Computed values

According to HSE06-D3(BJ)//r2SCAN+rVV10, a full inhibitor layer of 1-octanethiol (bound by OctSH + OH* → C8H17S* + H2O) on amorphous HfO$_{2}$ with 6.7×10¹⁴ OH/cm² (4.2 molecules per nm² in a 1.19 nm² surface cell) (remark: r2SCAN+rVV10 missed its lab check on layers' densities and losses; one patch of a glass that a learned potential made; the full layer is unfavourable at 200 °C and 100 Pa) has a mean ΔE$_{r}$ per molecule of -0.42 eV.

At the rev-vdW-DF2//r2SCAN+rVV10 level, a full inhibitor layer of bis(dimethylamino)dimethylsilane (bound by SiMe2(NMe2)2 + H* → SiC4H12N* + C2H7N) on amorphous MoO$_{3}$ with 4.1 OH/nm² (model of the native oxide on Mo) (2.0 molecules per nm² in a 1.46 nm² surface cell) (remark: r2SCAN+rVV10 missed its lab check on layers' densities and losses; one patch of a glass that a learned potential made; this layer may not form) shows a mean ΔE$_{r}$ per molecule of -1.10 eV.

According to rev-vdW-DF2//r2SCAN+rVV10, a full inhibitor layer of benzoic acid (bound by PhCOOH → C7H5O2* + ½ H2) on clean (100)-oriented TiN surface (5.6 molecules per nm² in a 1.78 nm² surface cell) (remark: r2SCAN+rVV10 missed its lab check on layers' densities and losses; its electronic state is in doubt) has a mean ΔE$_{r}$ per molecule of -2.28 eV.

According to r2SCAN+rVV10, a full inhibitor layer of pyridine (bound by pyridine → C5H4N* + ½ H2) on bare cubic-phase TaN(100) with a distortion (5.2 molecules per nm² in a 1.54 nm² surface cell) (remark: this method missed its lab check on layers' densities and losses; its electronic state is in doubt; r2SCAN+rVV10's magnetism here may be an artefact) has a mean ΔE$_{r}$ per molecule of -1.81 eV.